{"formula": "ZnHfN2", "sg": "#6", "xc": "DFT-r2SCAN", "E_form [eV/atom]": -1.13}
{"formula": "Zr3WOs3", "sg": "R-3", "case": "(10-11) surface", "xc": "DFT-r2SCAN", "vacuum work function [eV]": 3.44}
{"formula": "CaLuTiO4F", "sg": "#62", "case": "ion: O, by: vacancy, directions: 1", "xc": "a learned potential (on structures that it relaxed and DFT didn't)", "diffusion barrier of oxygen vacancies along the easiest route, computed with a machine-learning force field (MLFF) [eV]": 0.55}
{"formula": "Dy5Si3O12N", "sg": "#176", "xc": "DFT-PBEsol", "cell volume per atom [Å^3/atom]": 12.3}